Computed values

rhombohedral GaSiPN<sub>4</sub> (0001) (R-3) by r²SCAN => valence band maximum below the vacuum level 6.0 eV
orthorhombic InSCl (001) (Pbca) by r²SCAN => valence band maximum below the vacuum level 8.1 eV
orthorhombic TlAgS (100) (Pnma) by r²SCAN => valence band maximum below the vacuum level 3.9 eV
rhombohedral MgHfN<sub>2</sub> (10-14) (R-3m) by r2SCAN+rVV10 => valence band maximum below the vacuum level 4.3 eV
cubic Cs<sub>2</sub>LiBiO<sub>3</sub> (110) (P2<sub>1</sub>3) by r²SCAN => valence band maximum below the vacuum level 3.9 eV
rhombohedral Bi<sub>2</sub>SiTe<sub>4</sub> (0001) (R-3m) by r2SCAN+rVV10 => valence band maximum below the vacuum level 5.1 eV
orthorhombic KHg<sub>2</sub>AlTe<sub>4</sub> (100) (I222) by r²SCAN => valence band maximum below the vacuum level 5.7 eV
β-SO<sub>3</sub> (100) by r2SCAN+rVV10 => valence band maximum below the vacuum level 9.7 eV
tetragonal CaMoO<sub>4</sub> (100) (I4<sub>1</sub>/amd) by r²SCAN => valence band maximum below the vacuum level 7.9 eV
orthorhombic K<sub>2</sub>SnSi<sub>3</sub>O<sub>9</sub>·H<sub>2</sub>O (010) (P2<sub>1</sub>2<sub>1</sub>2<sub>1</sub>) by r²SCAN => valence band maximum below the vacuum level 6.4 eV
orthorhombic Cu<sub>2</sub>SiTe<sub>3</sub> (010) (Pnma) by r²SCAN => valence band maximum below the vacuum level 4.7 eV
MgZn2O3 (Cmc21), (100) surface by r²SCAN => valence band maximum below the vacuum level 6.5 eV
orthorhombic Pt<sub>2</sub>TiO<sub>6</sub> (310) (Pbcn) by r2SCAN+U => valence band maximum below the vacuum level 6.5 eV
NiNb2O6 (P42/mnm), (110) surface by r2SCAN+U => valence band maximum below the vacuum level 7.0 eV
Be2GeO4 (I-42m), (110) surface by r²SCAN => valence band maximum below the vacuum level 8.2 eV
Zn2GaO2N (Cmc21), (010) surface by r²SCAN => valence band maximum below the vacuum level 5.8 eV